{"formula": "SnGe3", "sg": "#115", "case": "dilute Ag solute", "xc": "DFT (r2SCAN)", "heat of solution of Ag [eV]": 1.43, "heat of solution of Ag at saturation [eV]": 1.43, "change of volume by one atom of Ag [Å³]": 2.8}
{"formula": "Ti2CN", "sg": "#123", "case": "dilute Ag solute", "xc": "DFT (r2SCAN)", "heat of solution of Ag [eV]": 4.96, "heat of solution of Ag at saturation [eV]": 4.96, "change of volume by one atom of Ag [Å³]": 6.4}